Simulation summary

| crystal | case | theory | remark | result |
|---|---|---|---|---|
| amorphous gallium zinc oxide with an atomic Ga:Zn ratio of 2:1 | O atom (bonded to 3 Ga; 2.40 Å from the defect) at an O vacancy (charge 0; the missing O was bonded to 3 Ga; nearest metals Ga at 1.4 Å, Ga at 1.6 Å, Ga at 2.3 Å, Ga at 3.4 Å and Zn at 3.4 Å) | r²SCAN | such values missed their lab check; a learned potential made the glass | ¹⁷O C_Q 5.61 MHz; η (EFG) 0.45 |
| amorphous gallium zinc oxide with an atomic Ga:Zn ratio of 1:1 | O atom (bonded to 2 Ga and 1 Zn at 1.87 to 1.89 Å), defect-free, quenched sample 2 | r²SCAN | such values missed their lab check; a learned potential made the glass | ¹⁷O C_Q 4.93 MHz; η (EFG) 0.10 |
| amorphous In2O3 | O atom (bonded to 3 In at 2.08 to 2.22 Å), defect-free, quenched sample 4 | LAK on r2SCAN geometries | such values missed their lab check; a learned potential made the glass | ¹⁷O C_Q 3.92 MHz |
| amorphous InGaZnO4 of low density (4.75 g/cm³) | O atom (bonded to 2 In and 1 Ga at 1.81 to 2.31 Å), defect-free, quenched sample 6 | HSE06 on r2SCAN geometries | such values missed their lab check; a learned potential made the glass | ¹⁷O C_Q -4.47 MHz |
| am-Ga<sub>2</sub>O<sub>3</sub> | O atom (bonded to 3 Ga; 3.95 Å from the defect) at interstitial H (charge -1; as a hydroxyl; nearest metals Ga at 2.4 Å, Ga at 2.7 Å, Ga at 3.6 Å, Ga at 3.7 Å and Ga at 3.7 Å) | r²SCAN | such values missed their lab check; a learned potential made the glass; metals trap two of the electrons, and in HSE06 such forms are almost never as stable as charge +1 | ¹⁷O C_Q 5.88 MHz; η (EFG) 0.39 |
| a-InGaZnO (In:Ga:Zn = 2:1:3) | O atom (bonded to 2 In and 1 Zn; 2.72 Å from the defect) at an O vacancy (charge +2; the missing O was bonded to 2 In and 1 Zn; nearest metals Zn at 2.1 Å, In at 2.2 Å, In at 2.3 Å, In at 3.3 Å and Zn at 3.5 Å) | r²SCAN | such values missed their lab check; a learned potential made the glass | ¹⁷O C_Q 5.83 MHz; η (EFG) 0.88 |
| amorphous indium gallium oxide with an atomic In:Ga ratio of 2:1 | O atom (bonded to 4 In at 2.10 to 2.34 Å), defect-free, quenched sample 1 | HSE06 on r2SCAN geometries | such values missed their lab check; a learned potential made the glass | ¹⁷O C_Q -2.10 MHz |
| a-InGaZnO (In:Ga:Zn = 1:3:6) | O atom (bonded to 4 Zn at 1.90 to 2.03 Å), defect-free, quenched sample 4 | r2SCAN with semicore states | such values missed their lab check; a learned potential made the glass | ¹⁷O C_Q -2.45 MHz |
| amorphous indium gallium oxide with an atomic In:Ga ratio of 3:1 | O atom (neighbours In at 2.05 Å (which has 4 O), In at 2.11 Å (6 O), In at 2.13 Å (4 O); 2.97 Å from the defect) at an O vacancy holding one H (charge -1; as H on metal; the missing O was bonded to 2 In and 1 Ga; nearest metals In at 2.0 Å, In at 2.0 Å, In at 3.4 Å, In at 3.4 Å and In at 3.5 Å) | HSE06 on r2SCAN geometries | such values missed their lab check; a learned potential made the glass; metals trap two of the electrons, and in HSE06 such forms are almost never as stable as charge +1 | ¹⁷O C_Q 5.60 MHz; η (EFG) 0.38 |
| amorphous indium zinc oxide with an atomic In:Zn ratio of 1:2 | O atom (bonded to 3 In and 1 Zn at 2.13 to 2.21 Å), defect-free, quenched sample 1 | LAK on r2SCAN geometries | such values missed their lab check; a learned potential made the glass | ¹⁷O C_Q 2.10 MHz |
| amorphous indium gallium oxide with an atomic In:Ga ratio of 1:1 | O atom (bonded to 3 In; 3.57 Å from the defect) at an O vacancy holding one H (charge -1; as H on metal; the missing O was bonded to 3 In; nearest metals In at 1.7 Å, In at 1.9 Å, In at 2.4 Å, Ga at 3.4 Å and In at 3.4 Å) | LAK on r2SCAN geometries | such values missed their lab check; a learned potential made the glass; metals trap two of the electrons, and in HSE06 such forms are almost never as stable as charge +1 | ¹⁷O C_Q 4.11 MHz |
| amorphous indium zinc oxide with an atomic In:Zn ratio of 1:1 | O atom (bonded to 2 In and 1 Zn; 2.83 Å from the defect) at interstitial H (charge -1; as H on metal; nearest metals In at 2.0 Å, In at 2.0 Å, Zn at 2.8 Å, In at 2.9 Å and In at 3.8 Å) | r²SCAN | such values missed their lab check; a learned potential made the glass; usually not the lowest form at this charge | ¹⁷O C_Q 4.70 MHz; η (EFG) 0.51 |